DFT results

Ca-Ag-Ga compound Ca4Ag2Ga in R-3m, (10-11) face, d_slab = 8.8 Å
functional: optPBE-vdW
density of states within about 0.2 eV of the Fermi level: 0.580 states/eV per atom

titanium tungsten chromium nitride TiWCr2N2 in P4mm
functional: GGA-PBEsol
density of states within about 0.2 eV of the Fermi level: 0.421 states/eV per atom
shear modulus (Hill average): 183.0 GPa
Young's modulus (Hill average): 460.5 GPa
elastic constant C11: 574.3 GPa
elastic constant C12: 269.6 GPa
elastic constant C13: 151.9 GPa

AuSn3Sb in P21/c, (100) surface, 9.6 Å film
functional: MS-B86bl
density of states within about 0.2 eV of the Fermi level: 0.486 states/eV per atom

Ta-Al compound Ta3Al2 in P4/mbm, (101) face, d_slab = 10.8 Å
functional: HSE06 hybrid DFT
density of states within about 0.2 eV of the Fermi level: 0.346 states/eV per atom

BaPdGeSi2 in I4mm
functional: rev-vdW-DF2
density of states within about 0.2 eV of the Fermi level: 0.357 states/eV per atom
shear modulus (Hill average): 41.75 GPa
Young's modulus (Hill average): 105.4 GPa
elastic constant C11: 127.5 GPa
elastic constant C12: 51.94 GPa
elastic constant C13: 47.85 GPa

Nb2VMo in Fm-3m
functional: DFT-LDA
density of states within about 0.2 eV of the Fermi level: 1.264 states/eV per atom
mean Fermi velocity: 4.918 10⁵ m/s

niobium vanadium tungsten carbide Nb2VWC3 in R3m, (11-20) face, d_slab = 7.7 Å
functional: r²SCAN+SOC
density of states within about 0.2 eV of the Fermi level: 0.475 states/eV per atom

zirconium titanium vanadium nitride Zr3TiVN5 in Imm2
functional: HSE06 hybrid DFT
remark: not the ground state
density of states within about 0.2 eV of the Fermi level: 0.231 states/eV per atom
spin polarisation near the Fermi level: -6.69 %
largest spin moment on one atom: 2.141 μB

Sr-Ir-Zn compound SrIrZn2 in R-3m, (11-20) face, d_slab = 6.4 Å
functional: GGA-PBEsol
density of states within about 0.2 eV of the Fermi level: 0.450 states/eV per atom

Nb-Pd compound NbPd2 in I4/mmm, (110) face, d_slab = 11.8 Å
functional: HSE06 hybrid DFT
density of states within about 0.2 eV of the Fermi level: 0.502 states/eV per atom

RuCuGa2 in P4/mmm, (110) surface, 4.4 Å film
functional: r2SCAN meta-GGA
density of states within about 0.2 eV of the Fermi level: 0.573 states/eV per atom

Ti-Ir-Au compound TiIrAu in C2/m, (100) face, d_slab = 13.1 Å
functional: r²SCAN+SOC
density of states within about 0.2 eV of the Fermi level: 0.756 states/eV per atom

Sc-Zr-Ru compound Sc4ZrRu5 in P4/mmm, (101) face, d_slab = 12.5 Å
functional: HSE06 hybrid DFT
density of states within about 0.2 eV of the Fermi level: 0.536 states/eV per atom

Ni-Pt-Bi compound NiPtBi2 in P-3m1
functional: optB86b-vdW
density of states within about 0.2 eV of the Fermi level: 0.559 states/eV per atom
mean Fermi velocity: 7.282 10⁵ m/s

copper nickel oxide Cu2NiO3 in Pmmn, (010) face, d_slab = 9.3 Å
functional: GGA-PBEsol
remark: not the ground state
density of states within about 0.2 eV of the Fermi level: 0.739 states/eV per atom
spin polarisation near the Fermi level: -5.51 %

Sc3CoIn in P63/mmc, (10-10) surface, 11.8 Å film
functional: r2SCAN meta-GGA
density of states within about 0.2 eV of the Fermi level: 0.824 states/eV per atom

Fe2Al in I41/amd, (001) surface, 11.2 Å film
functional: GGA-PBEsol
density of states within about 0.2 eV of the Fermi level: 0.801 states/eV per atom
spin polarisation near the Fermi level: -47.66 %
largest spin moment on one atom: 2.299 μB

Sc6In2N in Fm-3m, (111) surface, 5.1 Å film
functional: HISS
density of states within about 0.2 eV of the Fermi level: 1.091 states/eV per atom

CaLa2Te3 in P-3m1, (10-10) surface, 15.5 Å film
functional: GGA-PBEsol
density of states within about 0.2 eV of the Fermi level: 0.631 states/eV per atom

dihafnium nitride in P-3m1
functional: HSE06 hybrid DFT
density of states within about 0.2 eV of the Fermi level: 0.515 states/eV per atom
mean Fermi velocity: 4.417 10⁵ m/s

Pt3S2Se2Te2 in Cm
functional: SG4
density of states within about 0.2 eV of the Fermi level: 0.302 states/eV per atom

manganese iron arsenide MnFeAs in P-62m, (10-10) face, d_slab = 21.4 Å
functional: GGA-PBEsol
density of states within about 0.2 eV of the Fermi level: 0.540 states/eV per atom
spin polarisation near the Fermi level: -48.33 %
largest spin moment on one atom: 3.326 μB

Sc-Pt-Pd-Ga compound Sc2PtPdGa4, (010) surface slab, thickness ≈ 8 Å, indices referred to the ordered cell
functional: r2SCAN meta-GGA
density of states within about 0.2 eV of the Fermi level: 0.471 states/eV per atom

zirconium nickel germanide ZrNiGe in P4/nmm
functional: r2SCAN meta-GGA
density of states within about 0.2 eV of the Fermi level: 0.487 states/eV per atom